Computed values

- La4GeSe3 (space group I4/mmm): DFT-r2SCAN electron-phonon resistivity at 300 K along the direction of highest conductivity 23.88 μΩ cm
- MoTaN (space group P4/nmm, no. 129): DFT-r2SCAN electron-phonon resistivity at 300 K along the direction of highest conductivity 8.80 μΩ cm
- Ti3CAs (space group Cmcm, no. 63), spin-orbit: if heavy: DFT-r2SCAN electron-phonon resistivity at 300 K along the direction of highest conductivity 20.87 μΩ cm, resistivity anisotropy ρ_max/ρ_min 2.72, r2SCAN Ziman electron-phonon resistivity at 77 K, SOC-corrected where applicable 2.63 μΩ cm, temperature coefficient of the phonon-limited resistivity at 300 K (r2SCAN, with any spin-orbit correction) 0.425 % per K, r2SCAN Drude scattering time τ of electrons at 300 K, including any SOC correction 15.3 fs, plasma frequency ωp (r²SCAN, with any spin-orbit correction) 3.07 eV
- Al3Ni2La5 (space group Cmcm, no. 63): DFT-PBEsol electron-phonon resistivity at 300 K along the direction of highest conductivity 167.96 μΩ cm, resistivity anisotropy ρ_max/ρ_min 1.28, electron-phonon resistivity at 77 K in the Ziman approximation 39.29 μΩ cm, temperature coefficient of resistivity (TCR) due to electron-phonon scattering at 300 K 0.347 % per K, Drude scattering time τ at 300 K 6.7 fs, DFT-PBEsol intraband plasma frequency 1.96 eV
- Zn4Ca2Sr (space group Immm, no. 71): DFT-r2SCAN electron-phonon resistivity at 300 K along the direction of highest conductivity 21.88 μΩ cm
- Y6P5 (space group C2/m, no. 12): DFT-r2SCAN electron-phonon resistivity at 300 K along the direction of highest conductivity 21.12 μΩ cm
- Nb3SiC (space group Cmcm, no. 63): DFT-PBEsol electron-phonon resistivity at 300 K along the direction of highest conductivity 21.18 μΩ cm, resistivity anisotropy ρ_max/ρ_min 2.69, electron-phonon resistivity at 77 K in the Ziman approximation 3.77 μΩ cm, temperature coefficient of resistivity (TCR) due to electron-phonon scattering at 300 K 0.407 % per K, Drude scattering time τ at 300 K 10.6 fs, DFT-PBEsol intraband plasma frequency 3.62 eV
- Sc5GeS4 (space group I4/m, no. 87): DFT-r2SCAN electron-phonon resistivity at 300 K along the direction of highest conductivity 23.41 μΩ cm
- fluorite-type nickel disilicide: DFT-r2SCAN electron-phonon resistivity at 300 K along the direction of highest conductivity 11.69 μΩ cm
- IrNiTb2 (space group P21/m, no. 11): DFT-r2SCAN electron-phonon resistivity at 300 K along the direction of highest conductivity 22.61 μΩ cm
- Nb4ScC4 (space group I4/m, no. 87): DFT-r2SCAN electron-phonon resistivity at 300 K along the direction of highest conductivity 9.13 μΩ cm
- Heusler GaMnCo2: DFT-PBEsol electron-phonon resistivity at 300 K along the direction of highest conductivity 28.22 μΩ cm
- hexagonal ditantalum nitride (space group P-31m, no. 162): DFT-r2SCAN electron-phonon resistivity at 300 K along the direction of highest conductivity 18.89 μΩ cm
- V3SiC (space group Cmcm, no. 63): DFT-r2SCAN electron-phonon resistivity at 300 K along the direction of highest conductivity 28.10 μΩ cm
- Ni4Fe5 (space group I4/mmm, no. 139): DFT-PBEsol electron-phonon resistivity at 300 K along the direction of highest conductivity 3.29 μΩ cm, average transport spin polarization P (phonon scattering only) 79 %, magnitude of the mean phonon-limited current spin polarization 79 %, largest phonon-limited transport spin polarisation along any direction 90 %
- Ti5ZnN6 (space group C2/m, no. 12): DFT-r2SCAN electron-phonon resistivity at 300 K along the direction of highest conductivity 26.53 μΩ cm
- MoSi2-type Ti2Zn (space group I4/mmm): DFT-r2SCAN electron-phonon resistivity at 300 K along the direction of highest conductivity 41.38 μΩ cm
- Ru2HoSiC (space group Cmcm, no. 63): DFT-PBEsol electron-phonon resistivity at 300 K along the direction of highest conductivity 27.81 μΩ cm, resistivity anisotropy ρ_max/ρ_min 1.87, electron-phonon resistivity at 77 K in the Ziman approximation 4.89 μΩ cm, temperature coefficient of resistivity (TCR) due to electron-phonon scattering at 300 K 0.392 % per K, Drude scattering time τ at 300 K 11.4 fs, DFT-PBEsol intraband plasma frequency 3.41 eV
- La4As3S (space group Cmmm): DFT-PBEsol electron-phonon resistivity at 300 K along the direction of highest conductivity 24.47 μΩ cm, resistivity anisotropy ρ_max/ρ_min 1.01, electron-phonon resistivity at 77 K in the Ziman approximation 3.79 μΩ cm, temperature coefficient of resistivity (TCR) due to electron-phonon scattering at 300 K 0.361 % per K, Drude scattering time τ at 300 K 18.3 fs, DFT-PBEsol intraband plasma frequency 3.30 eV